Computed values

formula & symmetry & case & method & workfunction [eV] \\
\hline
Hf3Ge2 & P4/mbm & (100) slab & DFT (PBEsol) & 3.81 \\